Calculated properties

orthorhombic GeSiSn2 [Pmm2], -0.75% uniaxial strain along [100]
functional: DFT (PBE)
maximum distance from Si to its first-shell neighbors: 2.632 angstrom
mean lateral strain ε_lat: 0.173 %

YbScSi2 [Amm2], +1.5% biaxial strain in the (100) plane
functional: DFT (PBE)
maximum distance from Si to its first-shell neighbors: 2.429 angstrom
(100) out-of-plane strain: -0.656 %

orthorhombic C2NbSi2Ti3 [Pmm2], -0.5% biaxial strain in the (010) plane
functional: DFT (PBEsol)
maximum distance from Si to its first-shell neighbors: 3.040 angstrom
(010) out-of-plane strain: 0.226 %

GeSiO4 [Cmmm], -1% biaxial strain in the (001) plane
functional: DFT (PBEsol)
maximum distance from Si to its first-shell neighbors: 1.802 angstrom
(001) out-of-plane strain: 0.604 %

Si5C4Ge [Imm2], -3% uniaxial strain along [010]
functional: DFT (r2SCAN)
maximum distance from Si to its first-shell neighbors: 1.935 angstrom
mean lateral strain ε_lat: 0.650 %

orthorhombic CoNi2Si6 [Immm], +1% uniaxial strain along [100]
functional: DFT (PBEsol)
maximum distance from Si to its first-shell neighbors: 2.327 angstrom

monoclinic Ge2Pd5PtSi [Pm], +1% uniaxial strain along [100]
functional: DFT (PBE)
maximum distance from Si to its first-shell neighbors: 2.611 angstrom
mean lateral strain ε_lat: -0.462 %

monoclinic O8Si3Sn [C2], -2% biaxial strain in the (001) plane
functional: DFT (PBE)
maximum distance from Si to its first-shell neighbors: 1.641 angstrom
(001) out-of-plane strain: 0.271 %

monoclinic Ge3Si13 [Cm], +1% uniaxial strain along [100]
functional: DFT (PBE)
maximum distance from Si to its first-shell neighbors: 2.439 angstrom
mean lateral strain ε_lat: -0.170 %

orthorhombic SiSn [Pmma], -2% uniaxial strain along [010]
functional: DFT (LDA)
maximum distance from Si to its first-shell neighbors: 2.559 angstrom
mean lateral strain ε_lat: 0.498 %

monoclinic Ge2Si3 [C2/m], +2% biaxial strain in the (001) plane
functional: DFT (r2SCAN)
maximum distance from Si to its first-shell neighbors: 2.440 angstrom
(001) out-of-plane strain: -1.106 %

orthorhombic GeO6Si2 [C222], -1% uniaxial strain along [100]
functional: DFT (PBEsol)
maximum distance from Si to its first-shell neighbors: 1.620 angstrom
mean lateral strain ε_lat: 0.353 %